First-principles data

r2SCAN run on monoclinic zirconia in #14 finished: electronic dielectric permittivity εel (r2SCAN meta-GGA) = 4.88; vs experiment: ZrO2 (phase not stated): electronic permittivity = 4.8 (from refractive index squared)
r2SCAN run on tetragonal sodium copper aluminum telluride NaCuAl2Te4 in #82 finished: electronic dielectric permittivity εel (r2SCAN meta-GGA) = 6.85
r2SCAN run on orthorhombic Ba7Cd2Zn4Hf4O21 in #65 finished: electronic dielectric permittivity εel (r2SCAN meta-GGA) = 4.22
r2SCAN run on LaFe6Pt2InSb24 in R-3 finished: electronic dielectric permittivity εel (r2SCAN meta-GGA) = 30.29
r2SCAN run on rhombohedral zinc cyanamide in #166 finished: electronic dielectric permittivity εel (r2SCAN meta-GGA) = 4.49
r2SCAN run on orthorhombic ordered Ga0.5Al0.5F3 in #74 finished: electronic dielectric permittivity εel (r2SCAN meta-GGA) = 1.77
r2SCAN run on Cs2GeCl2F2 in Pnma finished: electronic dielectric permittivity εel (r2SCAN meta-GGA) = 2.72
r2SCAN run on InPSe2S2 in C2/m finished: electronic dielectric permittivity εel (r2SCAN meta-GGA) = 6.51
r2SCAN run on monoclinic mercury vanadium oxide Hg3V2O6 in #12 finished: electronic dielectric permittivity εel (r2SCAN meta-GGA) = 5.58
r2SCAN run on rhombohedral aluminum bismuth antimonide Al5BiSb4 in #160 finished: electronic dielectric permittivity εel (r2SCAN meta-GGA) = 10.55
r2SCAN run on orthorhombic copper(I) dicyanamide in #63 finished: electronic dielectric permittivity εel (r2SCAN meta-GGA) = 4.40
r2SCAN run on monoclinic titanium tin sulfide TiSn4S6 in #9 finished: electronic dielectric permittivity εel (r2SCAN meta-GGA) = 8.09
r2SCAN run on orthorhombic magnesium nitride in #60 finished: electronic dielectric permittivity εel (r2SCAN meta-GGA) = 5.33
r2SCAN run on BaCdTe2 in P3m1 finished: electronic dielectric permittivity εel (r2SCAN meta-GGA) = 6.81
r2SCAN run on tetragonal Sr3TiGeO7 in #107 finished: electronic dielectric permittivity εel (r2SCAN meta-GGA) = 4.39
r2SCAN run on tetragonal Sr17LaCoTi6Ge2O36 in #107 finished: electronic dielectric permittivity εel (r2SCAN meta-GGA) = 4.58
r2SCAN run on monoclinic sodium yttrium bromide in #14 finished: electronic dielectric permittivity εel (r2SCAN meta-GGA) = 3.02
r2SCAN run on monoclinic cesium sodium vanadium oxide CsNaV2O6 in #15 finished: electronic dielectric permittivity εel (r2SCAN meta-GGA) = 3.09
r2SCAN run on tetragonal beryllium palladium oxide Be2PdO3 in #131 finished: electronic dielectric permittivity εel (r2SCAN meta-GGA) = 4.97
r2SCAN run on rhombohedral (NH4)3CsGe4Br12 in #146 finished: electronic dielectric permittivity εel (r2SCAN meta-GGA) = 4.48
r2SCAN run on Ca3Al2Ge3O12 garnet finished: electronic dielectric permittivity εel (r2SCAN meta-GGA) = 3.29
r2SCAN run on NaTaO3 in R3c finished: electronic dielectric permittivity εel (r2SCAN meta-GGA) = 4.63
r2SCAN run on orthorhombic magnesium beryllium oxide MgBe2O3 in #44 finished: electronic dielectric permittivity εel (r2SCAN meta-GGA) = 2.94
r2SCAN run on orthorhombic antimony pentasulfide in #18 finished: electronic dielectric permittivity εel (r2SCAN meta-GGA) = 6.18